| Compound | Space group | Case | Method | Result |
|---|---|---|---|---|
| Cs2AgAuCl6 | I4/mmm | (100) surface, 7.2 Å film | LDA | E_vac − E_CBM 5.07 eV |
| orthorhombic SrLa3Ti4O12 | Pmm2 | neutral Sr-on-La antisite defect (site 3 of 3), 40-atom cell | HISS | mean density of states in a window of roughly ±0.4 eV centred on EF 0.264 states/eV per atom |
| tetragonal Nb3IrPt2(101) surface | P4/mmm | 5.5 Å film | r2SCAN | mean density of states in a window of roughly ±0.2 eV centred on EF 1.017 states/eV per atom |
| monoclinic PtAu2Cu3 | C2/m | neutral missing Cu atom (next to 6 Au, 4 Cu and 2 Pt), 36-atom cell | r²SCAN+SOC | mean density of states in a window of roughly ±0.4 eV centred on EF 0.323 states/eV per atom |
| tetragonal Ti2Ta2NbRu5 | P4/mmm | - | PBEsol | lowest zone-centre optic mode frequency (negative when imaginary) 44.37 1/cm |
| tetragonal Ag3Cu(100) surface | P4/nmm | 5.7 Å film | r2SCAN | E_vac − EF 4.23 eV |
| Mg2AgAlS4 | I-42m | (100) surface, 11.3 Å film | r²SCAN+rVV10 | specific surface energy 1.07 J m-2 |
| tetragonal Pd5SnTe2 | I4/mmm | nanosheet, 2 layers | r²SCAN+D3(BJ)-ATM+SOC | cleaving energy 0.48 J m-2 |